At the MACE-MPA-0 (machine-learned potential) level, AgB4Na7O10 [#1] shows a mean atomic volume of 12.1 Å³ per atom. According to PBEsol, SnGe [F-43m] has a mean atomic volume of 28.6 Å³ per atom. According to PBE+U, Cu3F10MnRb2 [#2] has a mean atomic volume of 15.8 Å³ per atom. At the PET-OMat-S (machine-learned potential) level, Al2Ga3N6Sb [#8] shows a mean atomic volume of 12.3 Å³ per atom.